Calculations on Na₂Ni₂PdSe₄ (space group C2/m, #12) with DFT-r2SCAN yield a mean nearest-neighbour (NN) distance of palladium for a coordination number of 4 of 2.469 Å and a mean nearest-neighbour (NN) distance of nickel for a coordination number of 4 of 2.318 Å.